crystal	symmetry	system	theory	remark	result
cubic Si	Ia-3	uniaxially strained by +1.2% along [001]	r2SCAN	-	energy relative to the unstrained cell 1.439 meV/atom; uniaxial stress, positive in tension 2.144 GPa
tetragonal IrPdGe	P4/nmm	under biaxial strain of +2% in the (100) plane, other dimensions fixed	PET-OMAD-S (machine-learned potential)	-	energy relative to the unstrained cell 15.61 meV/atom; mean in-plane stress, positive in tension 7.707 GPa
tetragonal RbCdCl2Br	P4/mmm	uniaxially strained by +2% along [001]	CHGNet 0.3.0 (machine-learned potential)	-	energy relative to the unstrained cell 1.021 meV/atom; uniaxial stress, positive in tension 0.472 GPa
rhombohedral TiSn2S3Se3	R3	uniaxial [11-20] strain of +2%, laterally clamped	r2SCAN+D3(BJ)	-	energy relative to the unstrained cell 3.048 meV/atom; uniaxial stress, positive in tension 2.159 GPa
orthorhombic GeH3Cl	Cmc2_1	(001) in-plane biaxial strain of -2%	rVV10	-	energy relative to the unstrained cell 0.635 meV/atom; mean in-plane stress, positive in tension -0.332 GPa
dolomite CaMgC2O6	-	uniaxially strained by +1.6% along [11-20]	rev-vdW-DF2	-	energy relative to the unstrained cell 1.114 meV/atom; uniaxial stress, positive in tension 2.273 GPa
tetragonal Sn5SSe3Te	I4mm	uniaxially strained by -1% along [001]	PBEsol	-	energy relative to the unstrained cell 0.786 meV/atom; uniaxial stress, positive in tension -0.966 GPa
C2H4S2	Pna21	+1.5% shear strain between [010] and [100]	rVV10	doubtful: the cell may not be fully relaxed	energy relative to the unstrained cell 0.031 meV/atom
tetragonal GdVO4	I4_1/amd	uniaxially strained by -1.6% along [001]	MACE-MPA-0+D3(BJ) (machine-learned potential)	-	energy relative to the unstrained cell 2.849 meV/atom; uniaxial stress, positive in tension -4.079 GPa
rhombohedral SrLu2HfO6	R-3	(0001) in-plane biaxial strain of -1%	PET-OMat-S (machine-learned potential)	-	energy relative to the unstrained cell 2.809 meV/atom; mean in-plane stress, positive in tension -3.032 GPa
Cu3Au-type PtCu3	-	uniaxially strained by +3% along [110]	MACE-MPA-0 (machine-learned potential)	-	energy relative to the unstrained cell 4.842 meV/atom; uniaxial stress, positive in tension 3.685 GPa
orthorhombic FeCo2B	Pnma	(010) in-plane biaxial strain of -1.2%	PET-OMat-S (machine-learned potential)	-	energy relative to the unstrained cell 2.556 meV/atom; mean in-plane stress, positive in tension -3.606 GPa
Cs2AgBiCl6 double perovskite	-	(001) in-plane biaxial strain of -0.75%	vdW-DF-C09	-	energy relative to the unstrained cell 0.717 meV/atom; mean in-plane stress, positive in tension -0.521 GPa
Co2Pd2Cu3	Imm2	-1% uniaxial strain along [100]	MACE-MPA-0 (machine-learned potential)	-	energy relative to the unstrained cell 0.638 meV/atom; uniaxial stress, positive in tension -1.610 GPa
rhombohedral SrCaO2	R-3m	(0001) in-plane biaxial strain of +1%	rigid-ion Morse (force field)	-	energy relative to the unstrained cell 1.382 meV/atom; mean in-plane stress, positive in tension 1.403 GPa
orthorhombic Ir2InB	Cmcm	uniaxially strained by +0.5% along [010]	r2SCAN	-	energy relative to the unstrained cell 0.275 meV/atom; uniaxial stress, positive in tension 1.306 GPa
tetragonal LaRhNiSnSb	P4/nmm	(100) in-plane biaxial strain of -2%	PET-OMat-S (machine-learned potential)	-	energy relative to the unstrained cell 9.230 meV/atom; mean in-plane stress, positive in tension -3.688 GPa
rhombohedral Mg3CdZn3O7	R3m	(0001) in-plane biaxial strain of +2.4%	MACE-MPA-0 (machine-learned potential)	-	energy relative to the unstrained cell 9.192 meV/atom; mean in-plane stress, positive in tension 4.597 GPa
Ag	-	(111) in-plane biaxial strain of +1.5%	LDA	doubtful: the k-mesh, or the interpolation on it, may be too coarse	energy relative to the unstrained cell 4.849 meV/atom; mean in-plane stress, positive in tension 3.064 GPa
orthorhombic MnGaAl3	Imma	under biaxial strain of +1.5% in the (001) plane, other dimensions fixed	PET-OMat-S (machine-learned potential)	-	energy relative to the unstrained cell 4.699 meV/atom; mean in-plane stress, positive in tension 3.116 GPa
monoclinic CrBi4Te7	C2/m	(010) in-plane biaxial strain of -1.6%	CHGNet 0.3.0 (machine-learned potential)	-	energy relative to the unstrained cell 1.255 meV/atom; mean in-plane stress, positive in tension -0.401 GPa
β-SnSe	-	uniaxially strained by -1% along [001]	rev-vdW-DF2	-	energy relative to the unstrained cell 0.477 meV/atom; uniaxial stress, positive in tension -0.552 GPa
tetragonal Na4TeO5	I4	(110) in-plane biaxial strain of +0.5%	PBEsol	-	energy relative to the unstrained cell 0.196 meV/atom; mean in-plane stress, positive in tension 0.479 GPa
Ba5In	P4/mmm	+2% uniaxial strain along [100]	PET-OMat-S (machine-learned potential)	-	energy relative to the unstrained cell 1.223 meV/atom; uniaxial stress, positive in tension 0.342 GPa
tetragonal YTiPt6	P4/mmm	shear strain of +1.12% between the [110] and [001] directions	MACE-MPA-0 (machine-learned potential)	-	energy relative to the unstrained cell 0.658 meV/atom; shear stress 1.137 GPa
tetragonal Sc2PtCu2	I4/mmm	uniaxially strained by -2.4% along [110]	PET-OMat-S (machine-learned potential)	-	energy relative to the unstrained cell 4.937 meV/atom; uniaxial stress, positive in tension -4.030 GPa
hexagonal YZnAl	P6_3/mmc	(0001) in-plane biaxial strain of -2.4%	PBEsol	-	energy relative to the unstrained cell 11.82 meV/atom; mean in-plane stress, positive in tension -4.168 GPa
monoclinic Ni3Sn4	C2/m	uniaxial [100] strain of -3.6%, laterally clamped	SevenNet-l3i5 (machine-learned potential)	-	energy relative to the unstrained cell 10.35 meV/atom; uniaxial stress, positive in tension -5.306 GPa
chalcopyrite AgGaS2	-	uniaxially strained by +1% along [100]	r2SCAN	-	energy relative to the unstrained cell 0.253 meV/atom; uniaxial stress, positive in tension 0.392 GPa
trigonal Cd2ZnS2Te	P3m1	uniaxial [1-100] strain of +1.5%, laterally clamped	r2SCAN	-	energy relative to the unstrained cell 1.170 meV/atom; uniaxial stress, positive in tension 1.120 GPa
monoclinic CoCu11	C2/m	(010) in-plane biaxial strain of +1.5%	SevenNet-0 (machine-learned potential)	-	energy relative to the unstrained cell 2.962 meV/atom; mean in-plane stress, positive in tension 2.704 GPa
Ca2CuGe2	C2/m	+0.5% uniaxial strain along [100]	PET-OMat-S (machine-learned potential)	-	energy relative to the unstrained cell 0.132 meV/atom; uniaxial stress, positive in tension 0.391 GPa